Cl-doped α-Ga2O3 (R-3c) with 2.08% of the O sites substituted (1.3×10²¹ cm⁻³), regularly spaced neutral dopants, constrained to the pristine r2SCAN cell, no SO coupling by TASK on r²SCAN geometries (remark: not checked against measurements) → number of free electrons per dopant 1
BAs:Si (F-43m, [Si] = 2.3×10²¹ cm⁻³, 6.25% of the B sublattice), regularly spaced neutral dopants, constrained to the pristine r2SCAN cell, no SO coupling by DFT-r2SCAN (remark: not checked against measurements) → number of free electrons per dopant 1
Pmc21 MgZnO2 doped with 2.6×10^21 cm^-3 Ga on Mg sites (12.5% substitution), neutral dopants arranged periodically in an ordered alloy, fixed undoped r2SCAN cell, without spin-orbit interaction by DFT-r2SCAN (remark: not checked against measurements) → number of free electrons per dopant 1
SnO2 (P42/mnm) with I on 2.08% of the O sites (1.1×10²¹ cm⁻³), periodic array of neutral dopants, at the undoped r2SCAN lattice, site symmetry m, no spin-orbit coupling by HSE06 on r²SCAN geometries (remark: not checked against measurements; another form is close in energy, and other methods may prefer it) → number of free electrons per dopant 1
Nb-substituted cubic SrTiO3 (Pm-3m) ([Nb] = 1.0×10²¹ cm⁻³, 6.25% of Ti sites), regularly spaced neutral dopants, constrained to the pristine r2SCAN cell, no SO coupling by DFT-r2SCAN (remark: not checked against measurements; forms that distort the whole host were lower) → number of free electrons per dopant 1
niobium-doped P6₃mc ZnO with 1.39% substitution on the zinc sublattice (5.9×10²⁰ dopant atoms/cm³), neutral dopants in periodic images, cell of undoped host at r2SCAN, C_s, no SOC by DFT-r2SCAN (remark: not checked against measurements; another form is close in energy, and other methods may prefer it; one dopant per cell can't show mixed charge states) → number of free electrons per dopant 2
cubic SrTiO3 (Pm-3m) with Cl on 4.17% of the O sites (2.1×10²¹ cm⁻³), periodic array of neutral dopants, at the undoped r2SCAN lattice, no spin-orbit coupling by TASK on r²SCAN geometries (remark: not checked against measurements; forms that distort the whole host were lower) → number of free electrons per dopant 1
Si-doped γ-InSe (space group R3m), 6.25% Si on the In sublattice, 1.1×10²¹ cm⁻³, bulk, supercell with neutral dopants, site next to 3 Se and 1 In in the upper (+z) half-layer, fixed undoped r2SCAN+rVV10 lattice, Wyckoff site symmetry 3m, spin-orbit coupling omitted by HSE06 on r²SCAN+rVV10 geometries (remark: not checked against measurements; another form is close in energy, and other methods may prefer it; one dopant per cell can't show mixed charge states) → number of free electrons per dopant 1
Si3Ge (P-4m2) with Bi on 1.04% of the Si sites (3.8×10²⁰ cm⁻³), ordered alloy, periodic array of neutral dopants, site beside 2 Si and 2 Ge, at the undoped r2SCAN lattice, site symmetry mm2, no spin-orbit coupling by LAK on r²SCAN geometries (remark: not checked against measurements; another form is close in energy, and other methods may prefer it) → number of free electrons per dopant 1
SnO2 (space group P42/mnm) with 1.04% of the O atoms replaced by Br (5.7×10²⁰ cm⁻³), periodic dopants (q = 0, site sym. mm2), undoped r2SCAN cell, w/o SOC by DFT-r2SCAN (remark: not checked against measurements; another form is close in energy, and other methods may prefer it) → number of free electrons per dopant 1
cerium-doped P6₃mc ZnO with 2.08% substitution on the zinc sublattice (8.8×10²⁰ dopant atoms/cm³), neutral dopants in periodic images, cell of undoped host at r2SCAN, C_s, no SOC by TASK on r²SCAN geometries (remark: not checked against measurements; another form is close in energy, and other methods may prefer it; the relaxation didn't fully converge; one dopant per cell can't show mixed charge states) → number of free electrons per dopant 1
InAlP2 in the P-4m2 structure with 12.5% Si occupancy of the Al sublattice (1.4×10²¹ cm⁻³), neutral dopants arranged periodically in an ordered alloy, fixed undoped r2SCAN cell, without spin-orbit interaction by DFT-r2SCAN (remark: not checked against measurements) → number of free electrons per dopant 1
wurtzite CdS (P6₃mc) in which 1.39% of the S sites hold Br, a dopant density of 2.8×10²⁰ cm⁻³, periodic doping, neutral charge state, lattice vectors held at pristine r2SCAN+rVV10 values, SOC off by TASK on r²SCAN geometries (remark: not checked against measurements) → number of free electrons per dopant 1
InAlP2 in the P-4m2 structure with 12.5% Sn occupancy of the In sublattice (1.4×10²¹ cm⁻³), neutral dopants arranged periodically in an ordered alloy, fixed undoped r2SCAN cell, without spin-orbit interaction by HSE06 on r²SCAN geometries (remark: not checked against measurements; one dopant per cell can't show mixed charge states) → number of free electrons per dopant 1
Se-substituted cubic BN (F-43m) ([Se] = 5.3×10²¹ cm⁻³, 6.25% of N sites), regularly spaced neutral dopants, constrained to the pristine r2SCAN cell, no SO coupling by TASK on r²SCAN geometries (remark: not checked against measurements) → number of free electrons per dopant 1
anatase TiO2 (I41/amd) with a 3.12% H fraction on the O sublattice (1.8×10²¹ cm⁻³), regularly spaced neutral dopants, constrained to the pristine r2SCAN cell, no SO coupling by TASK on r²SCAN geometries (remark: not checked against measurements) → number of free electrons per dopant 1